[r2SCAN+rVV10] TlCuHfTe₃ in Cmcm: B0 = 38 GPa
[DFT (PBE)] LaZn₂ in Imma: B0 = 51 GPa
[r2SCAN meta-GGA] TiAu in P4/nmm, spin polarization neglected: B0 = 154 GPa
[r2SCAN meta-GGA] Heusler Ru₂CrGe: B0 = 251 GPa
[DFT (PBE)] Hf₂Ga₇ in P4/mmm: B0 = 88 GPa
[r2SCAN meta-GGA] Rb₂NiP₂ in Cmcm: B0 = 24 GPa
[r2SCAN meta-GGA] RhCdH in P4/mmm: B0 = 136 GPa
[r2SCAN meta-GGA] CaU₃O₁₀ in P-1: B0 = 86 GPa